TASK on r2SCAN geometries predicts that rutile GeO₂:Sb (P42/mnm) with Sb_Ge on 2.08% of Ge sites, 7.5×10²⁰ cm⁻³ (periodic array of neutral dopants, at the undoped r2SCAN lattice, no spin-orbit coupling) (remark: not checked against measurements) has a Fermi level above the conduction band edge (undoped host with as many electrons in jellium) of 0.836 eV.
HSE06 on r2SCAN geometries predicts that MgZnO2 (Pmc21) with Zr on 6.25% of the Mg sites (1.3×10²¹ cm⁻³) (ordered alloy, periodic array of neutral dopants, at the undoped r2SCAN lattice, no spin-orbit coupling) (remark: not checked against measurements) has a Fermi level above the conduction band edge (undoped host with as many electrons in rigid bands) of 1.589 eV and a density of states at the Fermi level (undoped host with as many electrons in rigid bands) of 3.3e+21 per eV per cm³.
LAK on r2SCAN geometries predicts that InSb (F-43m) with S on 6.25% of the Sb sites (9.0×10²⁰ cm⁻³) (periodic array of neutral dopants, at the undoped r2SCAN+rVV10 lattice, no spin-orbit coupling) (remark: not checked against measurements; the Fermi level is uncertain; the sampled k-points may miss some valleys) has a Fermi level above the conduction band edge of 1.083 eV.
LAK on r2SCAN geometries gives BAs (F-43m) with Ge on 6.25% of the B sites (2.3×10²¹ cm⁻³) (periodic array of neutral dopants, at the undoped r2SCAN lattice, no spin-orbit coupling) (remark: not checked against measurements) a Fermi level above the conduction band edge (undoped host with as many electrons in jellium) of 0.437 eV.
DFT-r2SCAN predicts that F-43m ZnSe containing 3.4×10²⁰ cm⁻³ of In_Zn defects (1.56% of Zn sites) (periodic array of neutral dopants, at the undoped r2SCAN lattice, no spin-orbit coupling) (remark: not checked against measurements) has a Fermi level above the conduction band edge (undoped host with as many electrons in jellium) of 0.878 eV.
DFT-r2SCAN predicts that F-43m GaAs containing 3.4×10²⁰ cm⁻³ of Hf_Ga defects (1.56% of Ga sites) (periodic array of neutral dopants, at the undoped r2SCAN lattice, no spin-orbit coupling) (remark: not checked against measurements; dopant states pin the Fermi level, so the carrier count is an estimate) has a Fermi level above the conduction band edge (undoped host with as many electrons in rigid bands) of 0.330 eV and a density of states at the Fermi level (undoped host with as many electrons in rigid bands) of 1e+20 per eV per cm³.
LAK on r2SCAN geometries gives InN:C (P6₃mc) with [C] = 4.5×10²⁰ cm⁻³ (1.39% of In sites) (periodic array of neutral dopants, at the undoped r2SCAN lattice, site symmetry m, no spin-orbit coupling) (remark: not checked against measurements) a Fermi level above the conduction band edge (undoped host with as many electrons in jellium) of 1.181 eV.
DFT-r2SCAN gives GaN:Cl (P6₃mc) with [Cl] = 6.1×10²⁰ cm⁻³ (1.39% of N sites) (periodic array of neutral dopants, at the undoped r2SCAN lattice, no spin-orbit coupling) (remark: not checked against measurements) a Fermi level above the conduction band edge of 1.334 eV.
LAK on r2SCAN geometries predicts that ZnO:Sc (P6₃mc) with [Sc] = 5.9×10²⁰ cm⁻³ (1.39% of Zn sites) (periodic array of neutral dopants, at the undoped r2SCAN lattice, no spin-orbit coupling) (remark: not checked against measurements) has a Fermi level above the conduction band edge (undoped host with as many electrons in jellium) of 0.836 eV.
TASK on r2SCAN geometries gives BN in the cubic F-43m structure with 6.25% of the N atoms replaced by Se (5.3×10²¹ cm⁻³) (periodic array of neutral dopants, at the undoped r2SCAN lattice, no spin-orbit coupling) (remark: not checked against measurements; the Fermi level is uncertain) a Fermi level above the conduction band edge of 1.036 eV.
LAK on r2SCAN geometries predicts that F-43m BP containing 6.7×10²⁰ cm⁻³ of Sn_B defects (1.56% of B sites) (periodic array of neutral dopants, at the undoped r2SCAN lattice, no spin-orbit coupling) (remark: not checked against measurements) has a Fermi level above the conduction band edge (undoped host with as many electrons in rigid bands) of 0.188 eV and a density of states at the Fermi level (undoped host with as many electrons in rigid bands) of 5.4e+21 per eV per cm³.
TASK on r2SCAN geometries gives Ia-3 In₂O₃ with 4.8×10²⁰ F atoms/cm³ occupying 1.04% of the O positions (periodic array of neutral dopants, at the undoped r2SCAN lattice, no spin-orbit coupling) (remark: not checked against measurements) a Fermi level above the conduction band edge (undoped host with as many electrons in rigid bands) of 0.758 eV and a density of states at the Fermi level (undoped host with as many electrons in rigid bands) of 1.1e+21 per eV per cm³.
DFT-r2SCAN predicts that F-43m GaP containing 7.7×10²⁰ cm⁻³ of Sn_Ga defects (3.12% of Ga sites) (periodic array of neutral dopants, at the undoped r2SCAN lattice, no spin-orbit coupling) (remark: not checked against measurements; the sampled k-points may miss some valleys) has a Fermi level above the conduction band edge of 0.208 eV.